Calculated properties

When neutral Cu on the Al site (site 1 of 3) in Al$_4$CuIr$_3$La$_2$ (C222) (30 atoms per supercell, pure elements as reference) is calculated with DFT-r2SCAN, the formation energy is 1.38 eV.